Computed values

| Formula | Symmetry | System | Theory | Remark | Result |
|---|---|---|---|---|---|
| monoclinic ZrO2 | P21/c | F on O's site next to Ti on Zr's site, in its lowest form at each charge | HSE | not checked against measurements | acceptor ionization energy (0/−1) 4.86 eV; linear pressure coefficient of ε(0/-1) − E_VBM 23 meV/GPa; linear pressure coefficient of E_CBM − ε(0/-1) -26 meV/GPa |
| tetragonal Al-Ti compound Al₃Ti | #139 | freestanding 0.47-nm-diameter nanowire oriented along the [110] direction, D022 structure, 6 atoms per repeat, as Al4Ti2 | r²SCAN | partly reconstructed from the ideal cut; magnetic here, unlike the bulk, perhaps spuriously; another spin state competes | electronic DOS per atom at the Fermi energy (smearing applied, Fermi energy in the bandgap) 0.0041 states/(eV atom) |
| CuAu-type In₀.₅Ga₀.₅As | - | Pdᵢ migration, an ordered alloy, path: the lowest for long-range travel within one plane, charge 0 | GGA-PBEsol | a rival form or path lies close; not checked against measurements | lowest principal value of the migration dipole tensor, P_saddle − ⟨P_ground⟩ with the ground state averaged over its orientations (positive when it dilates the lattice) 0.1 eV; ΔP2 (ΔP1 ≤ ΔP2 ≤ ΔP3), principal values of the saddle-point elastic dipole minus the orientation-averaged ground-state dipole, positive = expansive 1.2 eV; largest eigenvalue of ΔPij = Pij(saddle) − ⟨Pij(ground state)⟩ averaged over orientations (positive for lattice expansion) 3.3 eV |
| Be-substituted rocksalt MgO (8 Be_Mg per 16-f.u. cell) | - | one quasi-random cell, stress-free, space group P1, pseudocubic axes a ≤ b ≤ c, single domain at 0 K and fixed strain | DFT-LDA | the same calculation in r2SCAN+rVV10 missed its lab check; the rock-salt cell is probably only metastable; the rock-salt cell is far from its ideal form; r2SCAN+rVV10 misses the rise in permittivity seen in real (Be,Mg)O films | avg. static dielectric constant κ 9.08; static dielectric constant along a 9.47; zero-frequency dielectric constant for E ∥ b 8.60; static dielectric constant along c 9.17 |
| splitting of RhCl(CO)₂* into RhCl(CO)* and CO* on the (211) face of rhodium with preadsorbed oxygen at 7.5 × 10¹⁴ cm⁻² | - | 1.07 nm² cell | rev-vdW-DF2 | this method missed its lab check on clean surfaces' barriers; the barrier may be too high, as the path starts above the reactants' lowest state; the layer rearranges into a higher form than its reference, and a lower one may exist | transition-state energy referenced to the vapour-phase reactant -2.34 eV; change in transition-state energy from the clean surface, with both energies relative to the gas 2.00 eV |
| TaN | P-62m | Si on N's site | r²SCAN | - | Bader charge on Si -0.41 e; local magnetic moment on Si 0 Bohr magnetons; relaxation volume ΔV_rel 13.3 Å^3; shortest silicon-tantalum distance 2.26 Å; shortest silicon-nitrogen distance 2.83 Å |
| amorphous In-Ga-Zn-O (In:Ga:Zn = 4:1:1) | - | O atom (bonded to 3 In and 1 Zn; 2.70 Å from the defect) at an O vacancy holding one H (charge +1; as H on metal; the missing O was bonded to 3 In; nearest metals In at 2.1 Å, In at 2.2 Å, In at 2.2 Å, In at 3.0 Å and In at 3.5 Å) | r²SCAN | not checked against measurements; a learned potential made the glass; without the cell's charged background, about 0.2 eV higher per unit of positive charge; with the core hole its sign may differ | O 1s XPS binding energy shift (initial-state approximation) referenced to the mean of all O sites in the defect-free film 0.77 eV; initial-state O 1s core-level binding energy shift relative to the same atom in the defect-free structure 0.37 eV |
| tetragonal SrTiO₃ | #140 | Al incorporated on the Ti sublattice complexed with Nb incorporated on the Ti sublattice, charge 0 | r²SCAN | - | q_Bader(Sr) averaged over 3 atoms 4.7 Å from the defect center 1.62 e |
| ordered Hf₀.₅Zr₀.₅O₂ | #7 | Al incorporated on the Zr sublattice complexed with Ti incorporated on the Hf sublattice, polar orthorhombic phase, Hf and Zr in alternate (001) planes, charge -1, atom: O with 1 Ti at 1.89 Å, 1 Zr at 2.06 Å and 1 Hf at 2.17 Å, 1.9 Å from the defect | PBEsol ΔSCF on r2SCAN geometries | such values missed their lab check | O 1s BE shift referenced to the same crystallographic site in the pristine host -0.70 eV; O 1s XPS chemical shift vs. the mean of all oxygen sites in the defect-free crystal -0.48 eV |
| decomposition of surface-bound H₂O to surface-bound OH and H on Ir(111) with 2.9 coadsorbed PF₃ per nm² | - | 1.03 nm² cell | harmonic transition-state theory on r2SCAN+rVV10//rev-vdW-DF2 | the same calculation in rev-vdW-DF2 missed its lab check on clean surfaces' barriers | lg(k_fwd/s⁻¹) at 200 °C 4.8; lg(k_fwd/s⁻¹) at 300 °C 6.0; lg(k_fwd/s⁻¹) at 400 °C 6.9; log10 of the reverse rate coefficient in s⁻¹ per surface site at 300 °C, for unit coverages of the reacting species 7.6 |
| cubic La₂O₃ | #206 | interstitial Au atom, in the growth that favours it most, with chemical potentials relative to the elements of 0 eV for Au | r2SCAN with HSE06 band edges | a lower state may be missing; not checked against measurements | formation energy at the VBM for charge state +3 -1.86 eV; formation energy at the VBM for charge state +2 -0.41 eV; formation energy at the VBM for charge state +1 0.44 eV; formation energy at the VBM for charge state 0 3.97 eV; midgap formation energy 2.90 eV |
| TiN(001)–amorphous Ta₂O₅–TiN(001) junction with O added at an areal density of 5.2 nm⁻² | - | added N atom (bonded to 1 Ti at 1.77 Å and 1 Ta at 1.88 Å with an angle of 169°; 2.0 Å into the amorphous Ta2O5 from the electrode's outer plane) at N on O's site (2.0 Å into the amorphous Ta2O5 from the electrode's outer plane) in a stack | LAK ΔSCF on r2SCAN geometries | atoms' shifts narrowly missed their lab check; one small model of the interface | N 1s BE (vs. EF, calibrated to one measured line) 395.22 eV; ΔBE of N 1s (reference: mean line inside the electrode, defect absent) -1.98 eV |
| O vacancy with added NH near the interface of amorphous Al₂O₃ on β-Ga₂O₃(2̄01) | - | 1.1 Å into the amorphous Al2O3 from interface 1 | HSE | one site in one model; a lower structure may be missing; not checked against measurements | passivation reaction energy (negative if exothermic) exchanging atoms with N2 molecules and H2 molecules (Fermi level at mid-gap of β-Ga2O3) -0.69 eV; passivation reaction energy (negative if exothermic) from NH3, releasing H2 (Fermi level at mid-gap of β-Ga2O3) 0.42 eV |
| amorphous In-Ga-O with In:Ga = 1:2 | - | In atom (bonded to 5 O; 3.42 Å from the defect) at an O vacancy holding one H (charge -1; as H on metal; the missing O was bonded to 2 In and 1 Ga; nearest metals In at 1.6 Å, Ga at 1.8 Å, In at 2.5 Å, Ga at 3.1 Å and Ga at 3.3 Å) | r²SCAN | such values missed their lab check, which had only other elements; a learned potential made the glass; metals trap two of the electrons, and in HSE06 such forms are almost never as stable as charge +1 | C_Q (e²qQ/h) of ¹¹⁵In -220 MHz; quadrupolar asymmetry parameter ηQ 0.54 |
| wurtzite-phase Al₀.₆₇Sc₀.₃₃N (0001) layer between two grounded Ti-terminated TiN (111) contacts | - | 8 cation planes thick, ordered alloy with zigzag chains of the rarer cation, rock-salt TiN strained to fit the film, abrupt single-domain model, polarized from bottom to top, with one added N atom in the layer of cation plane 5 from the bottom, one per 55 Å², neutral cell | r2SCAN+rVV10 | not checked against measurements; the electrode is strained by up to 5.6% | uncorrected E_form of the added N (reference N₂, 0 K) 2.42 eV; excess Bader electron count due to the defect, summed over the bottom electrode's own atoms -0.16; defect-to-top-electrode electron transfer (Bader, electrode atoms only) 0.13; Bader charge of the added N -1.43 e |
| gaseous MoCpH(CO)2 | - | name: dicarbonyl(cyclopentadienyl)hydridomolybdenum | G0W0@ωB97X-D3(BJ)//ωB97X-D3(BJ) | not checked against measurements; a ground state's spin is unsure | binding energy of occupied level 7, counted from the highest, with levels of like energy grouped 13.9 eV; binding energy of occupied level 8, counted from the highest, with levels of like energy grouped 14.3 eV; binding energy of occupied level 9, counted from the highest, with levels of like energy grouped 14.7 eV; binding energy of occupied level 10, counted from the highest, with levels of like energy grouped 14.9 eV; binding energy of occupied level 11, counted from the highest, with levels of like energy grouped 15.1 eV; binding energy of occupied level 12, counted from the highest, with levels of like energy grouped 17.9 eV |
| clean GaSb(110) | - | etch step *SbH + HBr(g) → Br (on 1 Ga) + *SbH-H (HBr splitting its H-Br bond; once the site has reacted with 1 HBr), 1.58 nm² cell | r2SCAN+rVV10 | - | vibrational zero-point correction to ΔE‡ with respect to the pre-reaction adsorption complex -0.05 eV; transition-state ZPVE relative to that of the separated reactants -0.05 eV; zero-point contribution to the adsorption energy of the reactant 0 eV; ZPE correction to ΔE_rxn (product relative to separated reactants) 0.02 eV |
| w-AlN | - | K incorporated on the Al sublattice, charge -2, atom: N with 3 Al at 1.79 to 1.80 Å and 1 K at 2.37 Å, 2.4 Å from the defect | r²SCAN | - | net Bader charge on N in the ground state -2.31 e; shift in the QTAIM atomic charge of N from its value in the defect-free crystal 0.09 e |
| CH₃NC(CH₂)NCH₃* dissociating to CH₃NC(CH₂)NCH₂* + H* on Al/Cu-terminated θ-CuAl₂(101) | - | - | rev-vdW-DF2 | - | C–H distance in the transition state, breaking bond 1.78 Å; absolute value of the transition-state imaginary frequency, frozen slab 575 cm-1; net Bader charge of the adsorbate at the transition state -1.50 e; E_ZPE(TS) − E_ZPE(IS) -0.19 eV |
| GaP (space group F-43m) doped with Sn to 1.5×10²¹ cm⁻³ (6.25% substitution of Ga) | - | periodic array of neutral dopants, at the undoped r2SCAN lattice, no spin-orbit coupling | TASK on r2SCAN geometries | not checked against measurements | rigid-band Fermi level above the CBM of the pristine host at the same electron density 0.314 eV; rigid-band density of states at the Fermi level of the undoped host at the same electron concentration 9.7e+21 per eV per cm³ |
| adsorbed SiF₃CH₃ on Si/Ti-terminated Ti₅Si₃(0001) | - | - | r2SCAN+rVV10//rev-vdW-DF2 | the same calculation in rev-vdW-DF2 missed its lab check; run without spin, with rev-vdW-DF2's change with spin added; the program warned about an electronic state | E_ads (negative if bound) -1.52 eV; formation energy referenced to gas-phase CH₄, SiH₄, HF and H₂ -5.64 eV |
| hydroxylated α-cristobalite SiO₂(101) (single silanols, 4.9 OH/nm²) | - | Al atom (bonded to 2 C and 2 Cl) of intact adsorbed [AlMe2Cl]2, coverage 0.61 per nm² | r2SCAN on r2SCAN+rVV10 geometries | partly dissociated, with a bond stretched by over 18% | net Bader charge of the aluminum atom in the ground state 2.30 e; net Bader charge of the core-ionized aluminum atom, core-hole charge included 2.36 e; number of electrons gained by the adsorbate on core-hole formation from Bader analysis, which overestimates the charge transfer 0.08 |
| added hydrogen atom in amorphous Ru₈₀P₂₀ | - | mean over cells | r²SCAN | this method missed its lab check on diffusion barriers; a learned potential made the glass | quantum zero-point correction to the solution energy at the preferred site from molecular H₂ gas 0.03 eV; ZPE contribution to the permeation activation energy, referenced to H₂ molecules in the gas phase 0.05 eV; ZPE correction to the diffusion activation energy 0.02 eV |
| amorphous Ga-Zn-O with Ga:Zn = 2:1 | - | Ga atom (with a share of the trapped electrons; neighbours O at 1.89, 1.95 and 1.98 Å; nearest metal Ga at 2.64 Å; 1.38 Å from the defect) at an O vacancy (charge 0; the missing O was bonded to 3 Ga; nearest metals Ga at 1.4 Å, Ga at 1.5 Å, Ga at 2.8 Å, Ga at 3.4 Å and Ga at 3.6 Å) | r²SCAN | a learned potential made the glass; includes a lasting rearrangement of the glass | ns(defect) − ns(no defect) within the same atom's sphere 0.11 |